Q: What does PET-OMAD-S (machine-learned potential) give for In3B2N5 (C2/m, No. 12) (remark: without LO-TO splitting)?
A: The highest Γ-point phonon frequency is 935 cm-1.

Task: estimate the PBEsol+DMFT result for TaCoPtAl (F-43m, No. 216).
Answer: max. long-lived d moment (PM state) 0.857 Bohr magnetons, largest equal-time local magnetic moment of any d shell 1.535 Bohr magnetons and m*/m_band 1.998

Task: estimate the MACE-MPA-0 (machine-learned potential) result for Co9CuSn2 (P-3m1, No. 164).
Answer: C44 35.64 GPa, polycrystalline Poisson's ratio ν (Hill average) 0.419, longitudinal wave velocity of the polycrystalline aggregate 4.911 km s⁻¹, isotropic aggregate VS 1.835 km s⁻¹ and elastic-constant Debye temperature TD 267.5 K

Q: What does r²SCAN give for FeNi9Cu2 (P4/mmm, No. 123)?
A: The DOS near EF (about ±0.4 eV) is 0.892 states/eV per atom, the spin polarisation in the vicinity of the Fermi level is -64.76 % and the largest atomic spin magnetic moment is 3.122 Bohr magnetons.

Task: estimate the LDA result for Bi2GeN (P63/mmc, No. 194).
Answer: calculated Eg 0.00 eV

Task: estimate the SevenNet-l3i5 (machine-learned potential) result for Ta3As2 (P4/m, No. 83).
Answer: frequency of the lowest Γ-point optical mode (negative values denote imaginary frequencies) 28.26 cm-1

Q: What does LDA give for Hf2VIn (P4/mmm, No. 123) (-0.5% biaxial strain in the (001) plane)?
A: The DOS near EF (about ±0.2 eV) is 1.073 states/eV per atom and the Fermi-surface average of vF is 2.837 10⁵ m/s.

Q: What does LDA give for GeH4 (germane) (Pmma, No. 51)?
A: The DOS near EF (about ±0.2 eV) is 0.144 states/eV per atom.

Task: estimate the r²SCAN result for Ba3Sc2O7 (I4/mmm, No. 139) (remark: doubtful: the average over energy may be far from the value at the Fermi level itself, and can even change the other way).
Answer: DOS near EF (about ±0.4 eV) 0.954 states/eV per atom

Task: estimate the rVV10 result for C6FI2N3O6 (C2, No. 5) (-1% uniaxial strain along [001]).
Answer: V/N 15.8 Å^3/atom

Task: estimate the SevenNet-0 (machine-learned potential) result for AgAsSe (P21/m, No. 11) (remark: doubtful: it relaxed to a cell whose proportions differ from the given one's by over 8%).
Answer: E_f -0.05 eV atom⁻¹

Q: What does MVS give for GaS (gallium(II) sulfide) (P63/mmc, No. 194) (started as wurtzite)?
A: The Fermi-surface average of vF is 6.597 10⁵ m/s.

Task: estimate the MGGAC result for Ag2ZnGeS2Se2 (Fmm2).
Answer: CBM effective mass 0.18 m0

Task: estimate the r²SCAN result for RuO2 (ruthenium dioxide) (P42/mnm, No. 136) (+0.5% biaxial strain in the (110) plane).
Answer: DOS near EF (about ±0.2 eV) 0.511 states/eV per atom, total energy per atom referenced to zero strain 0.989 meV atom⁻¹ and average in-plane stress (σxx + σyy)/2 (tensile > 0) 3.377 GPa

Task: estimate the GGA-PBEsol result for LiNbIrGa (F-43m, No. 216).
Answer: theoretical density 10.57 g/cm^3, ⟨dNN⟩ 2.643 angstrom, lattice parameter a 6.103 angstrom and ⟨dNN⟩ (Ga site, 8-fold coordination) 2.643 angstrom

Task: estimate the GGA-PBEsol result for CrPdNi6 (P4/mmm, No. 123).
Answer: V/N 11.0 Å^3/atom

Q: What does r²SCAN give for CoPtNi2Si5 (P3m1)?
A: The E_f is -0.36 eV atom⁻¹.

Q: What does rev-vdW-DF2 give for ordered Zr0.5Ti0.5Se1.5Te0.5 (Cm, No. 8) (-1% biaxial strain in the (100) plane)?
A: The V/N is 24.3 Å^3/atom.

Task: estimate the PBEsol+DMFT result for Pt2NiAl3 (R3m, No. 160).
Answer: max. long-lived d moment (PM state) 0.150 Bohr magnetons, largest equal-time local magnetic moment of any d shell 1.032 Bohr magnetons and m*/m_band 1.291

Q: What does PET-OMat-S (machine-learned potential) give for Cr7Ge (Pm-3, No. 200) (+1% biaxial strain in the (111) plane)?
A: The V/N is 12.0 Å^3/atom.

Q: What does TASK give for V3Te2Se4 (Cm, No. 8) (-1% uniaxial strain along [010])?
A: The DOS near EF (about ±0.2 eV) is 0.460 states/eV per atom.

Q: What does r²SCAN+D3(BJ) give for CdI2-type silicon disulfide?
A: The 50th-percentile optical transition energy is 6.906 eV.

Q: What does SCAN give for Mn2B (dimanganese boride) (I4/mcm, No. 140) (+1.5% uniaxial strain along [100])?
A: The DOS near EF (about ±0.2 eV) is 0.771 states/eV per atom.

Q: What does PET-OMat-S (machine-learned potential) give for Y4Cu2ZnGa (R-3m, No. 166)?
A: The E_f is -0.37 eV atom⁻¹.